Formula	Case	Functional	Remark	Result
O vacancy with 2 added H near the a-HfO2/a-SiO2 interface (model 2)	0.3 Å from interface 1 on the amorphous HfO2 side	HISS	one site in one model; a metastable level in HSE06; the passivant doesn't stay bonded at the defect; includes a wider rearrangement of the stack; an unsure charge correction; its depth differs with its charge; the same calculation in HSE06 missed its lab check	defect level (+3/+2) above EV of a-HfO2 1.59 eV
near-interfacial V_O defect containing 2 added H atoms, a-HfO2 on a-Al2O3	0.1 Å from interface 1 on the amorphous Al2O3 side	TASK	one site in one model; one charge is only metastable; the passivant doesn't stay bonded at the defect; the defect moves or rebonds away from this site; a nearby site is lower; a lower state of another sort isn't counted; its depth differs with its charge; the same calculation in HSE06 missed its lab check	defect level (+4/+3) above EV of a-HfO2 6.12 eV